We ran r2SCAN+rVV10 on tetragonal (P42/nmc) ZrO2 (clamped to the polar phase's (111) plane at +1% biaxial strain, in its own lowest orientation) and found that its effective coordination number of zirconium is 6.5, its mean bond distance of Zr to its bonded neighbours is 2.153 Å, its effective coordination number of oxygen is 3.2 and its mean bond distance of O to its bonded neighbours is 2.153 Å.
When the perovskite polymorph of CaZrO$_3$ (P21/m phase, (001) film, biaxial strain of +2%) is calculated with r2SCAN+rVV10 (remark: not checked against measurements), the Zr effective coordination number is 6, the maximum displacement of zirconium atoms from their ideal sites is 0.00 Å and the maximum displacement of oxygen atoms from their ideal sites is 0.64 Å.
We ran r2SCAN+rVV10 on perovskite BaZrO3 ((001) film at 0% biaxial strain, space group I4/mcm) (remark: not checked against measurements; its symmetry isn't settled) and found that its Zr effective coordination number is 6, its maximum displacement of zirconium atoms from their ideal sites is 0.00 Å and its maximum displacement of oxygen atoms from their ideal sites is 0.09 Å.
We ran r2SCAN+rVV10 on anatase TiO2 with 1 Zr for Ti in 8 formula units ((001) film at -2% biaxial strain, space group P1) (remark: not checked against measurements) and found that its Zr effective coordination number is 5.9, its maximum displacement of zirconium atoms from their ideal sites is 0.00 Å and its maximum displacement of oxygen atoms from their ideal sites is 0.20 Å.